First-principles data

Formula & Space group & Case & Method & Remark & Result \\
\hline
rhombohedral Ti$_3$Ni$_4$ & R$\bar{3}$ & - & r²SCAN & has imaginary modes; without LO-TO splitting & highest-frequency Γ mode without LO–TO splitting 290 cm⁻¹ \\
hexagonal Fe$_6$Ga$_2$B & P$\bar{6}$2m & - & GGA-PBEsol & - & ω$_p$ for majority-spin electrons 3.5 eV; Fermi-level DOS of majority-spin electrons 0.25 per eV per atom; majority-spin electron–phonon coupling constant λ 0.24; majority-spin transport electron-phonon coupling constant 0.25; Drude plasma energy ħω_p in the minority-spin channel 1.8 eV; Fermi-level DOS of minority-spin electrons 0.66 per eV per atom \\
YPd2O4 & I41/a & - & r²SCAN & - & average second-order on-site IFC of Y atoms 179 N/m; average second-order on-site IFC of Pd atoms 382 N/m; average second-order on-site IFC of O atoms 215 N/m \\
monoclinic Y(SeO$_3$)F & P2$_1$/c & conduction electrons & r²SCAN with spin–orbit coupling & - & thermopower at 600 K for a doping level of 1e+18 cm⁻³ -723 μV/K; thermopower at 600 K for a doping level of 1e+19 cm⁻³ -525 μV/K; thermopower at 600 K for a doping level of 1e+20 cm⁻³ -329 μV/K; thermopower at 600 K for a doping level of 1e+21 cm⁻³ -148 μV/K \\
cubic CaGd$_2$O$_4$ & Fd$\bar{3}$m & at 300 K & r²SCAN & - & 100 × F$_{cubic}$/F$_{harmonic}$ at classical thermal displacements 16; percentage share of four-phonon interactions in the scattering of heat-conducting phonons 4; coherence contribution to lattice thermal conductivity in percent 3 \\
orthorhombic HgP$_2$ & Pna2$_1$ & - & r²SCAN & - & stiffness coefficient c$_{44}$ 41.6 GPa; stiffness coefficient c$_{55}$ 36.8 GPa; stiffness coefficient c$_{66}$ 37.7 GPa \\
monoclinic InAl$_7$N$_8$ & Cm & - & r²SCAN & - & largest component of the Pockels tensor 2.01 pm/V; (n³r)_max 19.9 pm/V; max. EO figure of merit n³r/ε$_r$ (ε$_r$ parallel to the field) 2.10 pm/V \\
monoclinic InGa$_2$AlS$_6$ & C2/c & holes & HSE06 with spin–orbit coupling & - & thermopower at 900 K for a doping level of 1e+18 cm⁻³ 752 μV/K; thermopower at 900 K for a doping level of 1e+19 cm⁻³ 554 μV/K; thermopower at 900 K for a doping level of 1e+20 cm⁻³ 356 μV/K; thermopower at 900 K for a doping level of 1e+21 cm⁻³ 156 μV/K \\
orthorhombic CoPdPt$_2$O$_6$ & Cmmm & - & r²SCAN+U & - & largest phonon frequency in the Brillouin zone 753 cm⁻¹; highest zone-center longitudinal optical phonon frequency 730 cm⁻¹; mean vibrational frequency 397 cm⁻¹; equivalent Debye temperature for the first phonon frequency moment 762 K; width of the largest phonon bandgap 0 cm⁻¹; ZPE 73.8 meV per atom \\
orthorhombic BaAu$_2$SnS$_4$ & C222$_1$ & at 300 K & r²SCAN+rVV10 & - & median free path of the heat carriers 26 nm; thermal-conductivity-weighted median phonon group velocity 1.4 km s⁻¹; median heat-carrier lifetime 15 ps \\
YSeF & P21/m & holes & HSE06 with spin–orbit coupling & - & thermopower at 600 K for a doping level of 1e+18 cm⁻³ 549 μV/K; thermopower at 600 K for a doping level of 1e+19 cm⁻³ 352 μV/K; thermopower at 600 K for a doping level of 1e+20 cm⁻³ 167 μV/K; thermopower at 600 K for a doping level of 1e+21 cm⁻³ 50 μV/K \\
defect chalcopyrite HgGa$_2$S$_4$ & - & - & r²SCAN & signs depend on the cell's orientation & electronic contribution to the Pockels coefficient r$_{41}$ -2.84 pm/V; electronic contribution to the Pockels coefficient r$_{63}$ -2.70 pm/V; electronic contribution to the Pockels coefficient r$_{51}$ 0.56 pm/V; electronic contribution to the Pockels coefficient r$_{13}$ 0.53 pm/V \\